| compound | space group | case | theory | remark | result |
|---|---|---|---|---|---|
| rhombohedral RbGeI₃ | R3m | biaxially strained by +3% in the (101̄0) plane, cell otherwise fixed | PBEsol | doubtful: the k-mesh, or the interpolation on it, may be too coarse | hole conductivity effective mass (directional harmonic mean) 0.092 m_e; strain energy per atom 6.221 meV/atom |
| GaAlBN₃ | P3m1 | - | PBE | - | hole conductivity effective mass (directional harmonic mean) 0.630 m_e |